KVF6 [Ia-3]
functional: r²SCAN
density: 2.77 g/cm³
energy above competing phases: 10 meV/atom
cohesive energy: 4.41 eV/atom

orthorhombic RbAlCl$_4$ [Pnma, No. 62]
functional: r2SCAN+rVV10
formation energy: -2.1 eV per atom

hexagonal Hf$_3$Nb$_2$Si$_3$ [P6$_3$/mcm, No. 193]
functional: r²SCAN
formation energy: -0.8 eV per atom

tetragonal Cs$_3$Li$_2$Te$_2$ [I4/mmm, No. 139]
functional: r2SCAN+rVV10
largest atomic moment: 0.13 μB
magnetisation: 0.03 T
size of the spin polarisation at Fermi level: 36 %

tetragonal CsNdIr$_4$Si$_4$ [P4/nmm, No. 129]
functional: r²SCAN
bulk modulus: 74 GPa

orthorhombic Na$_5$InTe$_3$ [Pnma, No. 62]
functional: r2SCAN+rVV10
density: 3.72 g/cm³
energy above competing phases: 85 meV/atom
cohesive energy: 2.65 eV/atom

Tl2Ag7Zn16Al7Te32 [P-42m]
functional: HSE
volume: 31 Å³ per atom

tetragonal TiW$_8$ [I4/mmm, No. 139]
functional: r²SCAN
computed band gap: 0.0 eV

Y3Si4 [Cmcm]
functional: r2SCAN+rVV10
formation energy: -0.7 eV per atom

tetragonal PaPdGa$_4$Sb(001) surface [P4/mmm, No. 123], sites: 2
functional: RPA, on RPBE's structures
adsorption energy of CO in the RPA: -1.07 eV

BaCu4Al [Cmmm]
functional: r²SCAN
magnetic moment: 0.0 μB per atom

hexagonal La$_2$O$_2$S [P-3m1, No. 164]
functional: HSE
computed least direct gap: 4.42 eV
computed band gap with spin-orbit coupling: 4.06 eV

half-Heusler ScNiSb [F-43m]
functional: r2SCAN+rVV10
volume: 19 Å³ per atom

tetragonal Cs$_2$AuH$_2$ [I4/mmm, No. 139]
functional: r2SCAN+rVV10
resistivity times mean free path: 57.4 10⁻¹⁶ Ω m²
resistivity times mean free path, along the best axis: 48.1 10⁻¹⁶ Ω m²
resistivity times mean free path, along the worst axis: 94.1 10⁻¹⁶ Ω m²
spin polarisation of the current, negative for the minority spin: -7 %

orthorhombic KBaPdTaO$_6$(010) surface [Pnnm, No. 58]
functional: r2SCAN+rVV10
remark: may be polar
surface energy: 1.4 J/m²

tetragonal CuGa$_3$P$_2$Se$_2$ [P-4m2, No. 115]
functional: HSE
magnetic moment: 0.0 μB per atom

orthorhombic Pd$_4$B [Fdd2, No. 43]
functional: r²SCAN
magnetic moment: 0.0 μB per atom

rhombohedral Li$_2$SiB$_3$ [R-3m, No. 166]
functional: r²SCAN
computed band gap: 1.5 eV

Ru2Ir2Cu [P-3m1]
functional: r²SCAN
shear modulus: 158 GPa
Young's modulus: 405 GPa

tetragonal Mn$_2$FeRh$_4$Sb [I4$_1$/amd, No. 141]
functional: r²SCAN
formation energy: -0.4 eV per atom

tetragonal Ni$_{13}$Pd$_5$In$_6$N$_4$ [P4/mmm, No. 123]
functional: r²SCAN
magnetic moment: 0.0 μB per atom

PrGaO3 [Pnma]
functional: r²SCAN
shear modulus: 90 GPa
Young's modulus: 231 GPa

monoclinic ScHf$_5$O$_{11}$(OH) [P2$_1$/c, No. 14]
functional: HSE
computed band gap: 5.6 eV

monoclinic YSnF$_7$(10-1) surface [P2$_1$, No. 4], against: CdTe
functional: r2SCAN+rVV10
remark: the crystal distorts in a learned potential
semilocal ionisation energy: 10.56 eV
semilocal electron affinity: 4.82 eV